Computed values

SrPtCuAs2 (P4/nmm)
functional: DFT-r2SCAN
cell length a: 4.396 Å
c lattice constant: 10.10 Å
density: 8.438 g/cc
average nearest-neighbor distance: 2.688 Å
minimum distance between any two atoms: 2.519 Å

tetragonal Nb$_3$Cu$_2$ (I4/mmm), Hf replacing Nb (next to 2 Cu and 12 Nb), 1 in 15
functional: DFT-r2SCAN
cell length a: 3.288 Å
c lattice constant: 14.59 Å
mean dopant-site bond length (CN = 14): 2.996 Å
change in cell volume per atom: 0.826 %

B2 PdCu (Pm-3m), Ni substituting for Pd, 1 in 16
functional: DFT-PBEsol
cell length a: 2.953 Å
mean dopant-site bond length (CN = 8): 2.497 Å
change in cell volume per atom: -0.909 %

corundum-type V2O3 (R-3c), Pt substituting for V, 1 in 16
functional: DFT-r2SCAN
cell length a: 4.984 Å
c lattice constant: 14.08 Å
mean dopant-site bond length (CN = 6): 2.233 Å
change in cell volume per atom: 0.950 %

CdI2-type ZrTe$_2$
functional: r2SCAN+D3(BJ)
cell length a: 3.977 Å
c lattice constant: 6.724 Å
expt.: a = 3.95, c = 6.63 Å (octahedral, metal-rich sample)

tetragonal PdNiAu$_6$ (I4/mmm)
functional: DFT-PBEsol
cell length a: 4.029 Å
c lattice constant: 15.65 Å
density: 17.60 g/cc
average nearest-neighbor distance: 2.756 Å
minimum distance between any two atoms: 2.725 Å

VRuPtNi (Pmmm)
functional: DFT-r2SCAN
cell length a: 3.561 Å
b-axis lattice constant: 3.719 Å
c lattice constant: 3.917 Å

orthorhombic Sr$_2$RuCo$_3$Ge$_4$ (C222)
functional: DFT-r2SCAN
cell length a: 5.760 Å
b-axis lattice constant: 5.761 Å
c lattice constant: 10.80 Å

tetragonal Mn$_2$Fe$_3$Pt$_2$Ni$_3$ (P4mm)
functional: DFT-r2SCAN
remark: not the ground state
cell length a: 2.730 Å
c lattice constant: 17.24 Å
density: 10.90 g/cc
average nearest-neighbor distance: 2.564 Å
minimum distance between any two atoms: 2.478 Å

rhombohedral Ga$_3$Al$_4$P$_6$As (R3m)
functional: DFT-r2SCAN
cell length a: 3.888 Å
c lattice constant: 66.64 Å

ZrTi3Te8, sheet
functional: DFT-r2SCAN
cell length a: 7.717 Å
vertical distance between the top and bottom atoms: 3.457 Å

orthorhombic InGa$_2$AlP$_4$ (Pmm2)
functional: DFT-PBEsol
cell length a: 3.921 Å
b-axis lattice constant: 3.926 Å
c lattice constant: 11.14 Å

3R-GaSe, Te replacing Se (site 2 of 2), 1 in 14
functional: r2SCAN+D3(BJ)
cell length a: 3.777 Å
c lattice constant: 24.21 Å
mean dopant-site bond length (CN = 3): 2.626 Å
change in cell volume per atom: 1.849 %

monoclinic WMo$_2$Ge$_3$Si$_3$ (Cm)
functional: DFT-PBEsol
cell length a: 8.624 Å
b-axis lattice constant: 3.247 Å
c lattice constant: 9.756 Å

Mo2S3Se (P-6m2), Br substituting for S (site 3 of 3), 1 in 18
functional: r2SCAN+D3(BJ)
cell length a: 3.209 Å
c lattice constant: 25.19 Å
mean dopant-site bond length (CN = 3): 2.660 Å
change in cell volume per atom: 1.196 %

TaMn2Si (Fm-3m), Zn substituting for Si, 1 in 8
functional: DFT-PBEsol
cell length a: 5.821 Å
mean dopant-site bond length (CN = 8): 2.564 Å
change in cell volume per atom: 0.651 %

orthorhombic Co$_5$Cu (Pmn2$_1$), Fe replacing Co (next to 10 Co and 2 Cu), 5% Fe
functional: DFT-PBEsol
cell length a: 2.467 Å
b-axis lattice constant: 12.02 Å
c lattice constant: 4.277 Å
mean dopant-site bond length (CN = 12): 2.470 Å
change in cell volume per atom: 0.318 %

Nb3WMo6 (P21/m)
functional: DFT-r2SCAN
cell length a: 7.836 Å
b-axis lattice constant: 4.509 Å
c lattice constant: 9.580 Å
density: 10.59 g/cc
average nearest-neighbor distance: 2.738 Å
conventional unit-cell parameter β: 105.9 °

tetragonal TiSn$_2$O$_6$ (P4$_2$/mnm), F replacing O (site 2 of 2), 1 in 24
functional: DFT-r2SCAN
cell length a: 4.707 Å
c lattice constant: 9.452 Å
mean dopant-site bond length (CN = 3): 2.185 Å
change in cell volume per atom: 0.869 %

tetragonal MgGeAs$_2$ (I$\bar{4}$2d), Cu replacing Ge, 1 in 10
functional: DFT-r2SCAN
cell length a: 5.940 Å
c lattice constant: 11.13 Å
mean dopant-site bond length (CN = 4): 2.358 Å
change in cell volume per atom: -0.476 %

Cu2CdSnTe4 (I-42m), S substituting for Te, 6.25% S
functional: DFT-r2SCAN
cell length a: 6.220 Å
c lattice constant: 12.26 Å
mean dopant-site bond length (CN = 4): 2.442 Å
change in cell volume per atom: -2.048 %

elpasolite Rb$_2$NaCuF$_6$, Ag replacing Cu, 1 in 4
functional: DFT-r2SCAN
cell length a: 8.418 Å
mean dopant-site bond length (CN = 6): 2.058 Å
change in cell volume per atom: 2.640 %

MgCoB (P4/nmm)
functional: DFT-r2SCAN
cell length a: 3.497 Å
c lattice constant: 5.665 Å

cubic W$_6$IrAl (Pm$\bar{3}$)
functional: DFT-r2SCAN
cell length a: 4.989 Å